Simulation summary

Formula  Space group  Case  Functional  Result
Ti6GaC  R-3, rhombohedral  -  DFT-r2SCAN  theoretical density 4.93 g cm⁻³; signed distance to the hull of all other phases (positive above) 94 meV per atom; cohesive energy (E_coh) 5.20 eV atom⁻¹; density of states at the Fermi energy 0.65 per eV per atom
Sc5Ir4Ga(100)  Cmmm, orthorhombic  -  DFT-r2SCAN  work function 3.94 eV
CuZr16CN14  P3m1, trigonal  no spin  DFT-r2SCAN  formation energy -1.70 eV atom⁻¹
KGaTe2  I4/mcm, tetragonal  elements: metals  r2SCAN+rVV10  lowest energy change on exchanging the positions of two dissimilar atoms 3.32 eV
K3PtO4  P2/c  -  DFT-r2SCAN  volume per atom 15.5 Å³/atom
YFe11Si  Imm2, orthorhombic  -  DFT-r2SCAN  particle elongation (Gibbs–Wulff construction) 1.01; flatness of the equilibrium crystal shape 1.02; weighted surface energy of the Wulff shape 2.09 J/m2; 5 nm particle formation energy 0.133 eV atom⁻¹; Wadell sphericity of the Wulff polyhedron 0.97
Li2MgNiAs2  I-42d, tetragonal  -  r2SCAN+rVV10  theoretical density 3.96 g cm⁻³; signed distance to the hull of all other phases (positive above) 205 meV per atom; cohesive energy (E_coh) 3.21 eV atom⁻¹
GaS2  P-1  -  r2SCAN+rVV10, without spin-orbit coupling, over all directions  electron effective mass m* 0.43 m_e
orthorhombic silicon diarsenide  -  interstitial H atom  r2SCAN+rVV10, against HSE06's band edges  donor CTL below the CB minimum 0.75 eV; acceptor ionization energy ΔEA from the valence band edge 0.75 eV; min(ET − EV, EC − ET) for the deepest defect level 0.75 eV; formation energy of H_i⁺ at the VBM 0.93 eV
RbAgF4  I4/mcm, tetragonal  -  r2SCAN+rVV10  formation energy -1.94 eV atom⁻¹
Ca2MgSn3Te6  P-3m1, trigonal  -  HSE06+D3  theoretical energy band gap 0.93 eV
CaCdGe2N4  I-4, tetragonal  -  r2SCAN+rVV10  volume per atom 13.1 Å³/atom